Simulation summary

We ran HSE06@PBE on KAgO [I4/mmm, no. 139] and found that its computed smallest direct gap is 2.966 eV.